Calculated properties

According to r2SCAN, monoclinic TaNi3 has a 400–700 nm absorption cross section per volume of a sphere in water in the small-particle limit of 8.2 μm²/μm³ and a 700–1350 nm absorption cross section per volume of a sphere in water in the small-particle limit of 3.3 μm²/μm³. At the r2SCAN level, BaMg2ZnSi [I4mm] shows a 400–700 nm absorption cross section per volume of a sphere in water in the small-particle limit of 17 μm²/μm³ and a 700–1350 nm absorption cross section per volume of a sphere in water in the small-particle limit of 5.0 μm²/μm³.